{"compound": "InGaS3", "space_group": "Cmc21, orthorhombic", "system": "fluorine dopant on a sulfur site (FS), position 4a, x/a = 0, y/b = 0.4, z/c = 0.69", "method": "r2SCAN+rVV10 with HSE06 band edges", "unpaired electron number in the q = +1 state": 0.00, "unpaired electron number in the q = 0 state": 1, "unpaired electron number in the q = -1 state": 0.00}
{"compound": "As2Se3", "space_group": "P-3m1, trigonal", "method": "r2SCAN+rVV10", "calculated band gap energy Eg of the free-standing monolayer [eV]": 0.90, "calculated lowest single-layer direct bandgap [eV]": 1.11}
{"compound": "Ba2CuWO6", "space_group": "I4/mmm, tetragonal", "system": "(101) facet, a half-occupied layer of Cu termination above BaO2, from the bulk band edges", "method": "HSE06", "IP [eV]": 5.61}
{"compound": "BaMnO(BO3)", "space_group": "Pnma, orthorhombic", "system": "(100) facet, a half-occupied layer of O termination above B", "method": "r2SCAN+U", "Δz of surface O (positive away from the slab center) [Å]": -0.44}
{"compound": "KSmF4", "space_group": "Pnma, orthorhombic", "system": "(001) facet, K termination above F", "method": "r2SCAN", "Δz of surface K (positive away from the slab center) [Å]": -0.15}
{"compound": "cristobalite-type BPO4", "space_group": "I-4", "method": "r2SCAN", "shortest B–O bond length [Å]": 1.46, "shortest P–O bond length [Å]": 1.53}
{"compound": "Tl2Te3", "space_group": "C2/c, monoclinic", "system": "(100) facet, Tl termination above Te, from the bulk band edges", "method": "r2SCAN+rVV10", "electron affinity χ [eV]": 3.67}
{"compound": "MgV6O15", "space_group": "Cm, monoclinic", "system": "(100) facet, O termination above Mg", "method": "r2SCAN", "workfunction [eV]": 5.66}